## monoclinic C₁₄H₁₈N₄ (#7)
r2SCAN+rVV10 results
effective hole mass along the crystallographic c axis: 5.7 m0
hole effective mass along [010]: 16 m0
hole effective mass along a*: 22 m0

## tetragonal Fe₂LuB₂ (#139)
r2SCAN results
mean atomic volume: 11.0 Å³ per atom

## hexagonal VAgS₂ (#187)
r2SCAN shifted to the HSE06 gap results
static refractive index n(0): 4.32
electronic contribution to the dielectric constant: 18.7
n(589 nm): 3.01
Δn(λ → ∞): 0.459
refractive-index anisotropy at 589 nm: 0.911
absorption threshold for vertical transitions at α = 1 μm⁻¹: 0.58 eV

## Sc2InIrO8 (Cmmm)
r2SCAN results
In quadrupolar coupling constant CQ (absolute value): 425 MHz
frequency of the uppermost In NQR line: 68.6 MHz

## monoclinic CsAsH (#12)
r2SCAN+rVV10 results
electron effective mass at 32° from [101]: 0.42 m0
electron effective mass along the b axis: 0.82 m0
electron effective mass at 13° from [10−1]: 2.2 m0

## AgAuSn2 (P21/m)
r2SCAN results
mean atomic volume: 22.3 Å³ per atom

## tetragonal AlNi₅Te₂ (#139)
r2SCAN+rVV10 results
reflectivity at 450 nm: 58 %
reflectivity at 550 nm: 61 %
reflectivity at 633 nm: 61 %
reflectivity at 650 nm: 61 %

## rhombohedral Al₃Te₄ (#166)
r2SCAN+rVV10 results
electronic DOS at the Fermi energy: 0.19 per eV per atom

## orthorhombic ZnNb₄C₂ (#63)
r2SCAN results
lightness (L*): 76
redness (a*): 1
b*: 2
chroma C*: 3

## tetragonal Al₂PtRhCo₂Mn₂ (#115)
r2SCAN results
nearest-neighbour bond length d(Co–Al): 2.54 Å
nearest-neighbour bond length d(Mn–Co): 2.54 Å
nearest-neighbour bond length d(Rh–Al): 2.54 Å
nearest-neighbour bond length d(Mn–Pt): 2.57 Å

## tetragonal Ga₄CuY₅ (#123)
r2SCAN results
absorptive part of the interband relative permittivity at 3 eV: 14
absorptive part of the interband relative permittivity at 5 eV: 5.7

## orthorhombic NbSrO₃ (#62)
r2SCAN results
mean atoms-in-molecules (AIM) charge on Sr: 1.62 e
mean atoms-in-molecules (AIM) charge on Nb: 2.48 e
mean atoms-in-molecules (AIM) charge on O: -1.37 e

## tetragonal Cu₆HfSi₂ (#123)
r2SCAN results
formation energy from the elements: -0.21 eV atom⁻¹

## tetragonal Tb₂O₂Te (#139)
HSE06 results
remark: 4f levels left out
computed E_gap: 1.78 eV

## tetragonal PtFeTa₄ (#124)
r2SCAN results
closest Fe–Fe contact distance: 2.54 Å
closest Pt–Pt contact distance: 2.54 Å
nearest-neighbour bond length d(Ta–Fe): 2.61 Å

## EuAlTaO5 (C2/c)
r2SCAN results
mean atomic volume: 13.2 Å³ per atom

## trigonal UAcTlO₆ (#163)
r2SCAN results
number of electrons in occupied 5f states per Ac atom: 0.4
occupied Ac 5f band centre relative to the VBM: -1.64 eV
number of electrons in occupied 6d states per U atom: 1.7
occupied U 6d band centre relative to the VBM: -3.04 eV
number of electrons in occupied 5f states per U atom: 2.5
occupied U 5f band centre relative to the VBM: -1.63 eV

## cubic AgSeF₆ (#225)
r2SCAN results
remark: metallic, and in good metals electrons carry most of the heat
bulk/shear modulus ratio: 3.89
longitudinal acoustic velocity: 4.39 km/s
vt: 1.92 km/s
mean sound speed: 2.17 km/s
Debye temperature: 248 K
theoretical minimum κL: 0.67 W m-1 K-1

## tetragonal ZnPt₁₄Mo (#123)
r2SCAN results
absorptive part ε2 of the interband dielectric function averaged from 800 to 2500 nm: 89

## rhombohedral SrLi₄P₂ (#166)
r2SCAN results
bulk modulus K: 44 GPa

## Cd3(BO3)(PO4) (Pna21)
r2SCAN results
average QTAIM atomic volume of Cd: 14.6 Å3
average QTAIM atomic volume of B: 1.7 Å3
average QTAIM atomic volume of P: 2.8 Å3
average QTAIM atomic volume of O: 14.5 Å3

## triclinic C₁₄H₁₃N₅O₅ (#2)
r2SCAN+rVV10 results
nearest-neighbour bond length d(C–H): 1.08 Å
nearest-neighbour bond length d(H–N): 1.08 Å
nearest-neighbour bond length d(C–O): 1.21 Å
nearest-neighbour bond length d(O–N): 1.23 Å
nearest-neighbour bond length d(C–N): 1.29 Å
closest N–N contact distance: 1.33 Å

## monoclinic Ir₂BaSb₂ (#11)
r2SCAN results
lightness (L*): 75
redness (a*): 0.00
b*: 11
chroma C*: 11

## tetragonal GaTi₂HfC (#123)
r2SCAN results
real part of the relative permittivity at 633 nm: 17
imaginary part of the relative permittivity at 633 nm: 15